Computed values

With TASK, we obtain for V_O with 2 added H near the a-La2O3/a-SiO2 interface (in the amorphous SiO2, 1.6 Å away from interface 1) (remark: one site in one model; a metastable level in HSE06; the passivant doesn't stay bonded at the defect; its depth differs with its charge; the same calculation in HSE06 missed its lab check) a transition level above valence band of amorphous La2O3 (+2/+1) of 3.93 eV.